{"formula": "gaseous VCl3(NiPr2)", "case": "name: trichloro(diisopropylamido)vanadium", "xc": "ωB97M-V//ωB97X-D3(BJ)", "remark": "spin-contaminated", "V 3d share of the orbital emptied by vertical ionization [%]": 75, "Cl 3p share of the orbital emptied by vertical ionization [%]": 20, "root-mean-square radius of the orbital emptied by vertical ionization [Å]": 1.3}